compound, symmetry, system, functional, calculated band gap [eV]
rhombohedral GaInNSb, "R3m, rhombohedral", -1% biaxial strain in the (0001) plane, GGA-PBEsol, 0.00
trigonal Be2HgCdS4, "P3m1, trigonal", +1.5% uniaxial strain along [0001], HSE06@PBE, 1.71